Calculated properties

HSE06 on r²SCAN geometries predicts that tantalum-doped GeO2 in the rutile (P42/mnm) structure (Ta on 6.25% of Ge sites, 2.2×10²¹ Ta atoms per cm³) (periodic neutral impurities, r2SCAN lattice of the undoped host, spin-orbit coupling neglected) (remark: not checked against measurements; one dopant per cell can't show mixed charge states) has a host-band free-carrier count per dopant of 0.00.

optB88-vdW//rev-vdW-DF2 gives Si2H6 adsorbed on Si-terminated NbSi2(10-12) precovered with 6.5 Br per nm² (1.53 nm² cell) (remark: the same calculation in rev-vdW-DF2 missed its lab check on clean surfaces; the surface itself rearranges; an adsorbed state may be short-lived; it may split as it lands; it binds differently on the clean surface) an adsorption energy relative to that on the clean surface (positive = destabilized) of 0.37 eV.

DFT (r2SCAN) gives an O atom (bonded to 4 Zn; 3.01 Å from the defect) at an O vacancy with one H 2.3 Å away (charge -1; as H on metal; the missing O was bonded to 1 Ga and 3 Zn; the metals nearest to the vacant site are Ga at 1.5 Å, Zn at 1.7 Å, Zn at 1.7 Å, Zn at 2.6 Å and In at 3.4 Å) in amorphous indium gallium zinc oxide with an atomic ratio of In:Ga:Zn = 1:3:6 (remark: not checked against measurements; a learned potential made the glass; metals trap two of the electrons, and in HSE06 such forms are almost never as stable as charge +1; without the cell's charged background, about 0.2 eV higher per unit of positive charge; with the core hole its sign may differ) an O 1s XPS binding energy shift (initial-state approximation) referenced to the mean of all O sites in the defect-free film of -0.12 eV and an initial-state chemical shift of the O 1s XPS binding energy from the same atom's defect-free value of 0.25 eV.

rev-vdW-DF2 predicts that the surface reaction SiH3Cl_ad → SiH2Cl_ad + H_ad on Si-terminated TaSi2(10-12) in the presence of 9.2 coadsorbed Cl per nm² (supercell area of 1.53 nm²) (remark: this method missed its lab check on clean surfaces' barriers; the layer has a lower arrangement that the search missed; the barrier may be too high, as the path starts above the reactants' lowest state; the surface itself rearranges; counts from the reactant's rearranged layer; the top may be too high, as its layer is in a higher form than the reactant's; may include a further rebuilding of the surface; the layer is metastable) has a transition-state energy relative to the gas-phase reactant of 1.32 eV.

DFT (PBEsol) gives Re/Ti(0001) (single adatom) (remark: the same calculation in r2SCAN+rVV10 missed its lab check on metal adatoms; the program warned about an electronic state) an energy change on adsorbing an isolated atom on the surface (negative if bound) of -7.460 eV.

PBEsol ΔSCF on r²SCAN+rVV10 geometries gives a surface Ti atom (bonded to 5 N, and to Al of the adsorbate; 0.1 Å below the adsorbate-free surface's top heavy atom) beside the adsorbed product of the step AlCl3 → AlCl2* + Cl* on bare TiN(100) (coverage 0.86 per nm²) (remark: its lab check passed, but had no case like this; its calibration, in a metal, may not carry over; the product may have lower forms) a binding energy of the Ti 2p3/2 photoemission line (zero at the Fermi level, calibrated using one measured line) of 454.61 eV.

r²SCAN+rVV10 predicts that a single Ni adatom on monolayer WS2 (remark: this method missed its lab check on metal adatoms) has an energy change on adsorbing an isolated atom on the surface (negative if bound) of -2.991 eV.

r²SCAN-D4/SMD//B3LYP-D4 predicts that the aqueous cleavage of the Ge-O bond of Ge(GeH3)(OH)2-OGeH3 (a cluster model of germanium's native oxide) by HF with H3O⁺ (3 additional explicit water molecules, 1 M preassociated etchant, associative pathway) (remark: this method missed its lab check; the change with temperature is unreliable) has a log10 of the pseudo-first-order Eyring rate constant per bond in s⁻¹ at 80 °C and 1 mol/L preassociated etchant of 7.2.

hybrid DFT (HSE06) predicts that F on O's site next to Mg on Hf's site in HfZrO4 [Pc] (polar orthorhombic phase, Hf and Zr in alternate (001) planes, charge 0, spin 1/2, on the O site with 1 Hf and 2 Zr at a mean 2.11 Å, about C1 symmetry) (remark: this charge is never the stable one) has a total fluorine spin population of 0.00 electrons, a total hafnium spin population of -0.01 electrons, a total magnesium spin population of -0.01 electrons, a total oxygen spin population of 1.03 electrons and a total zirconium spin population of -0.02 electrons.

DD-r²SCAN predicts that P on C's site next to interstitial H in 4H-SiC [P63mc] (on the hexagonal site of C, net spin 0 μB at charge +2 and 1 μB at charge +1, in a metastable form at charge +2) (remark: one charge is never the lowest (negative U); the pair isn't bound at some charges) has a mass-weighted atomic displacement between the relaxed +2 and +1 charge states of 2.26 amu^½ Å and a maximum ionic displacement between the +2 and +1 charge states of 1.38 angstrom.

HSE06 on r²SCAN geometries predicts that an O atom (bonded to 3 In at 2.10 to 2.14 Å) in amorphous indium gallium zinc oxide with an atomic ratio of In:Ga:Zn = 3:1:1 (undefected host, quenched structure no. 8) (remark: such values missed their lab check; a learned potential made the glass) has a ¹⁷O NMR quadrupolar coupling parameter C_Q of 4.70 MHz.

r²SCAN+rVV10 gives bare Rh(100) following hydrogen adsorption, 0.9 × 10¹⁴ cm⁻² H added (1.15 nm² supercell) (remark: from a provisional projection; its electronic state is in doubt) a mean ICOHP for H-Rh pairs where the added H binds to 2 Rh of -2.19 eV and a ⟨ICOBI⟩(H–Rh), added H, CN_Rh = 2 of 0.34.

binary-encounter-Bethe (BEB) theory on G0W0 levels//ωB97X-D3(BJ) predicts that gaseous Si(OMe)3(OPh) (name: trimethoxy(phenoxy)silane) (remark: not checked against measurements) has an electron ionization (EI) cross-section peak energy of 79 eV.

PBE0-D3(BJ)//ωB97X-D3(BJ) gives the protolysis of Rh(C4H6)Cp with HBr in the gas phase, yielding Rh(CH2CHCHCH2)Br + CpH (remark: the same calculation in ωB97M-V missed its lab check on transition metals' reaction enthalpies) a ΔH_rxn at 298 K of 73.7 kJ mol⁻¹.

DFT (r2SCAN) predicts that interstitial Ni at the P core of the 90° Shockley partial in gallium phosphide [F-43m, cubic] (Burgers vector 1/6⟨112⟩, line along ⟨110⟩, glide plane (111), core structure: glide set, with the double-period reconstruction, one defect per 15.4 Å of line) has a d_NN(Ni) at the dislocation core, q = -2 of 2.11 angstrom, a Löwdin charge on Ni at the dislocation core in charge state -2 of 0.54 e, a separation between the most favourable binding site and the centre of the dislocation core in charge state -2 of 0.9 angstrom and a ΔV/V (Voronoi) of its most favorable site in the clean core (q = -2) of 1.0 %.

DFT (r2SCAN) predicts that Mn at the Mo(110)/TaN(0001) coincidence interface with N-terminated WC-type TaN (1.05 nm² of interface per solute atom, surface cell ratio 15:14, relative rotation 0.4°, residual TaN strain 1.4% / -0.7%) (remark: not checked against measurements; an idealized interface, with no sites tried inside the TaN) has a solute binding energy at the most stable site relative to a substitutional site in bulk Mo, negative if bound of -0.34 eV.